Formula; Symmetry; System; Method; Remark; Result
copper tantalum sulfide (CuTaS3); Pnma; -1.2% (001) biaxial strain; DFT (PBEsol); -; "energy relative to the unstrained cell 2.314 meV/atom; mean in-plane stress, positive in tension -1.526 GPa"
Heusler Co2MnSi; Fm-3m; +6.75% shear deformation between [110] and [001]; PET-OMat-S (machine-learned potential); -; "energy relative to the unstrained cell 23.11 meV/atom; shear stress 9.847 GPa"
ordered Hf0.75Zr0.25O2; P-42m; +1.6% (001) biaxial strain; CHGNet 0.3.0 (machine-learned potential); -; "energy relative to the unstrained cell 8.770 meV/atom; mean in-plane stress, positive in tension 7.653 GPa"
ordered Mg0.75Zn0.25O; C2/m; -2.4% (001) biaxial strain; rigid-ion Morse (force field); -; "energy relative to the unstrained cell 12.56 meV/atom; mean in-plane stress, positive in tension -9.323 GPa"
BN; -; freestanding sheet, isotropic in-plane strain of +1.6%; DFT (r2SCAN); -; "energy relative to the unstrained cell 14.97 meV/atom; mean in-plane stress, positive in tension 5.474 N/m"
Mo2GaC MAX phase; P63/mmc; +2.4% biaxial strain in the (0001) plane, other dimensions held; DFT (PBEsol); doubtful; energy relative to the unstrained cell 17.16 meV/atom
TaNbAsP; Imm2; ε_biax = +1% in the (100) plane, all other strains zero; DFT (LDA); -; "energy relative to the unstrained cell 4.290 meV/atom; mean in-plane stress, positive in tension 4.374 GPa"
gallium aluminum arsenide (Ga2AlAs3); Imm2; -1.6% [010] uniaxial strain; PBEsol+D3(BJ); -; "energy relative to the unstrained cell 2.062 meV/atom; uniaxial stress, positive in tension -1.869 GPa"
ordered GeSe0.5Te0.5; Cm; +1.5% [010] uniaxial strain; SevenNet-0 (machine-learned potential); -; "energy relative to the unstrained cell 0.891 meV/atom; uniaxial stress, positive in tension 0.723 GPa"
Hf3ZrN4; C2/m; -3% biaxial strain in the (010) plane, other dimensions held; MACE-MPA-0 (machine-learned potential); -; "energy relative to the unstrained cell 46.58 meV/atom; mean in-plane stress, positive in tension -23.12 GPa"
ordered PdGe0.5Si0.5; Pmn21; +0.75% [001] uniaxial strain; SevenNet-0 (machine-learned potential); -; "energy relative to the unstrained cell 0.175 meV/atom; uniaxial stress, positive in tension 0.482 GPa"
Cd4Se3S; P-43m; +1% biaxial strain in the (001) plane, other dimensions held; CHGNet 0.3.0 (machine-learned potential); -; "energy relative to the unstrained cell 1.751 meV/atom; mean in-plane stress, positive in tension 0.974 GPa"
ordered InP0.25As0.75; R3m; +2.4% [11-20] uniaxial strain; GFN1-xTB (tight binding); -; "energy relative to the unstrained cell 2.266 meV/atom; uniaxial stress, positive in tension 1.091 GPa"
CaMgFeH6; F-43m; -1.5% biaxial strain in the (110) plane; DFT (LDA); -; "energy relative to the unstrained cell 2.074 meV/atom; mean in-plane stress, positive in tension -2.643 GPa"
SnGe; P3m1; -1% biaxial strain in the (0001) plane; GFN1-xTB (tight binding); -; "energy relative to the unstrained cell 1.620 meV/atom; mean in-plane stress, positive in tension -0.750 GPa"
calcium zinc fluoride (Ca3ZnF8); Cmmm; -2.4% (100) biaxial strain; DFT (PBEsol); -; "energy relative to the unstrained cell 11.21 meV/atom; mean in-plane stress, positive in tension -4.904 GPa"
SnGeSeTe; -; freestanding sheet, +3% uniaxial strain along the shortest lattice vector; rev-vdW-DF2; -; "energy relative to the unstrained cell 2.689 meV/atom; uniaxial stress, positive in tension 1.299 N/m"
Tl2Ga2SeTe3; Fmm2; ε_biax = +2% in the (100) plane, all other strains zero; PET-OMat-S (machine-learned potential); -; "energy relative to the unstrained cell 3.392 meV/atom; mean in-plane stress, positive in tension 0.808 GPa"
tungsten sulfide (WS2); -; freestanding sheet, isotropic in-plane strain of -1%; PET-MAD-S 1.6 (machine-learned potential); -; "energy relative to the unstrained cell 3.721 meV/atom; mean in-plane stress, positive in tension -2.042 N/m"
ordered W0.25Mo0.75S2; Imm2; -1.5% (010) biaxial strain; MACE-MPA-0+D3(BJ) (machine-learned potential); -; "energy relative to the unstrained cell 9.475 meV/atom; mean in-plane stress, positive in tension -5.864 GPa"
Sn; Imma; -3% (001) biaxial strain; DFT (PBE); doubtful; energy relative to the unstrained cell 18.89 meV/atom
ilmenite-type MgSiO3; -; -1% [0001] uniaxial strain; PET-OMat-S (machine-learned potential); -; "energy relative to the unstrained cell 0.903 meV/atom; uniaxial stress, positive in tension -3.217 GPa"
ordered PbTe0.5S0.5; R-3m; +3% (0001) biaxial strain; PET-OMat-S (machine-learned potential); -; "energy relative to the unstrained cell 9.583 meV/atom; mean in-plane stress, positive in tension 1.640 GPa"
ordered ZnS0.5Te0.5; P3m1; -2.25% (11-20) biaxial strain; PBE+D3(BJ); -; "energy relative to the unstrained cell 8.245 meV/atom; mean in-plane stress, positive in tension -2.379 GPa"
yttrium scandium nitride (YSc7N8); P2/m; -4.5% (001) biaxial strain; DFT (PBEsol); -; "energy relative to the unstrained cell 76.41 meV/atom; mean in-plane stress, positive in tension -24.86 GPa"
Ni2GeSi; Pmc21; -1.5% biaxial strain in the (001) plane; DFT (PBE); doubtful: it includes the strain energy of another functional's geometry; energy relative to the unstrained cell 9.869 meV/atom
Ta2As3P; Cm; -2% uniaxial strain along [001]; DFT (PBEsol); -; "energy relative to the unstrained cell 5.780 meV/atom; uniaxial stress, positive in tension -5.429 GPa"
ordered Cs0.5Rb0.5Cl4; Pc; +0.75% (100) biaxial strain; MACE-MPA-0 (machine-learned potential); -; "energy relative to the unstrained cell 0.075 meV/atom; mean in-plane stress, positive in tension 0.035 GPa"
19H-SiC; -; +2.4% (0001) biaxial strain; DFT (PBE); doubtful; energy relative to the unstrained cell 20.57 meV/atom
ordered Ge1.5Si1.5N4; Pm; -0.8% (010) biaxial strain; PET-MAD-S 1.6 (machine-learned potential); -; "energy relative to the unstrained cell 2.220 meV/atom; mean in-plane stress, positive in tension -3.935 GPa"
sodium lanthanum zirconium oxide (NaLaZr2O6); I-42m; +2% (001) biaxial strain; LAK; -; "energy relative to the unstrained cell 8.803 meV/atom; mean in-plane stress, positive in tension 5.194 GPa"
beta-cristobalite SiO2; Fd-3m; +1% (111) biaxial strain; non-SCC DFTB (tight binding); -; "energy relative to the unstrained cell 2.972 meV/atom; mean in-plane stress, positive in tension 2.920 GPa"